Simulation summary

At the HSE level, Hf on In's site next to interstitial F in bixbyite In2O3 in Ia-3 (charge +1, spin 1/2, on the In site with 6 O at a mean 2.19 Å, about C1 symmetry, nucleus: F with 1 Hf at 2.07 Å, 1 In at 2.17 Å and 1 O at 2.23 Å, part of the defect, 2.23 Å from the atom with the most spin) (remark: a lower, rearranged state exists; in a test radical the isotropic part was over 25% off the all-electron value) shows a principal value of A(¹⁹F) with the smallest magnitude of 7.08 MHz, an intermediate-magnitude principal value of the ¹⁹F hyperfine tensor of 10.4 MHz, a principal value of A(¹⁹F) with the largest magnitude of 440 MHz and a core-electron contribution A_1c to the ¹⁹F Fermi contact term of -100 MHz.